Formula	Space group	System	Theory	Result
rhombohedral Mg4NiCu2(0001) surface	R-3m	14.0 Å thick film	HISS	average DOS within approximately ±0.2 eV of the Fermi level 0.371 states/eV per atom
hexagonal YScB4	P6/mmm	neutral C in an interstitial position (C_i), 24-atom host supercell, chemical potentials taken from the elemental phases	DFT-PBEsol	E_f 2.37 eV
Sr3As2	P-3m1	-	DFT-HSE06	calculated bandgap 1.13 eV
cubic Y2IrNi	Fm-3m	-	DFT-PBEsol	formation enthalpy -0.59 eV atom⁻¹